Computed values

r2SCAN meta-GGA run on ordered Sr0.5Ca0.5In0.5Ga0.5 (F-43m) finished: average volume per atom = 28.9 A^3/atom
r2SCAN+rVV10 run on barium bismuth antimonide BaBi2Sb (P4/mmm) finished: D(E_F) with spin-orbit interaction = 0.56 per eV per atom
r2SCAN + spin-orbit coupling run on Cs2SrNb2O7 (C2/m) finished: valence-band spin splitting = 0.00 meV, VB spin-splitting coefficient α = 0.00 eV Å, CB spin splitting = 0.00 meV, coefficient α of the linear-in-k spin splitting in the conduction band = 0.00 eV Å
r2SCAN meta-GGA run on La-Cu-Al compound LaCuAl2 (Cmcm) finished: ε_1 at 633 nm = -0.24, imaginary part of the dielectric function at 633 nm = 17
r2SCAN+rVV10 run on barium zinc neptunium sulfide Ba2ZnNpS5 (Cmc2_1) finished: average volume per atom = 25.9 A^3/atom
r2SCAN meta-GGA run on Zn2InPN4 (Pmn21) finished: average electron effective mass = 0.27 m0
r2SCAN meta-GGA run on calcium tin phosphide Ca5Sn2P6 (Pbam) finished: calculated smallest direct gap including spin–orbit coupling (SOC) = 0.66 eV
r2SCAN meta-GGA run on YMgNi2In4 (Amm2) finished: plasma frequency ω_p = 4.22 eV, r.m.s. Fermi speed = 5.78 ×10⁵ m/s, product of electrical resistivity ρ and carrier mean free path λ = 17.1 ×10⁻¹⁶ Ω m², smallest intraband plasma frequency = 3.61 eV, ħω_p (max) = 4.77 eV, product of resistivity and electron mean free path along the most favourable axis = 14.1 ×10⁻¹⁶ Ω m²